Computed values

| formula | case | functional | remark | result |
|---|---|---|---|---|
| HCOOH(a) → COOH(a) + H(a) on the Mo(321) surface with a preadsorbed bromine density of 6.3 atoms/nm² | periodic surface cell of 1.11 square nanometres | harmonic transition-state theory on rev-vdW-DF2 | this method missed its lab check on clean surfaces' barriers; any barrier to entering the layer is left out | log10 of the unblocked reaction probability per gas-surface encounter at 300 °C (no blocking by the layer) -0.5 |
| hydroxylated (-111) face of monoclinic-phase HfO2 with singly coordinated OH at 2.3 nm⁻² and bridging OH at 2.3 nm⁻² | band of the bend of OH bonded to two Hf (mixed with the symmetric Hf-O stretch of OH bonded to two Hf; antisymmetric Hf-O stretch of O bonded to four Hf; the 7th highest in wavenumber of 7 such; one mode per cell) at the reacting site before the step O-H* + O-Hf(OH)3* → (O)2Hf(OH)2* + H2O (earlier: HfCl4 binds at O-H and loses Cl as HCl, then H2O replaces the grafted group's Cl with OH, releasing HCl (three times)), slab model with a cell area of 1.3 nm² | r2SCAN+rVV10 | less sure, as it couples to atoms that were held | fraction of the band's vibrational character from the assigned motion 29 % |